DFT results

compound, space group, case, functional, remark, result
Mn3O2F4, P4_2/mnm, -, Boltzmann equation in r²SCAN+U, without scattering by spins, "κ_L,max/κ_L,min (r2SCAN+U, 300 K) 1.73; r2SCAN+U phonon thermal conductivity at 300 K in the direction of poorest heat conduction 6.55 W/(m K); orientation-averaged phonon thermal conductivity at T = 300 K from r²SCAN+U Boltzmann transport calculations 8.15 W/(m K)"
Sc4P3S, Cmmm, -, r²SCAN+rVV10, -, intermediate principal plasma energy normalized to the largest 1; flat-surface solar absorptance 60 %; daylight transmittance at a film thickness of 10 nm 41 %; −ε_1/ε_2 at 1550 nm 3.28; optical reflectivity at a wavelength of 1550 nm 86 %; reflectivity difference ΔR between polarisations at λ = 1550 nm 1 points
PrScGe, I4/mmm, -, DFT-r2SCAN, -, bulk elastic modulus 69 GPa
ZnInAlTe4, I-4, "temperature: 300, mass of: Al, mass: 114.8", "Boltzmann equation in r²SCAN, with Al's mass set to 114.8", -, "Tr(κ_ph)/3 at T = 300 K from the phonon Boltzmann equation at the r2SCAN level, with one atomic species assigned a different mass 4.42 W/(m K); lattice thermal conductivity along the most conductive direction at 300 K (BTE, r2SCAN, atomic mass of one element changed) 5.10 W/(m K); smallest principal component of the lattice thermal conductivity tensor at 300 K from the Boltzmann transport equation with r²SCAN and a modified mass for one element 4.08 W/(m K); κ_lat anisotropy ratio (max/min) at 300 K from the r2SCAN phonon BTE with mass substitution on a single element 1.25; κ_lat (avg., isotopically pure, 300 K, r2SCAN-BTE, mass of one element modified) 4.49 W/(m K); mean relative phonon linewidth at 300 K (BTE, r2SCAN, one element's mass changed) 0.88 %"